Sr2MnPt3Si4 (space group P-4m2) by DFT-r2SCAN -> total magnetic moment per atom 0.35 μB per atom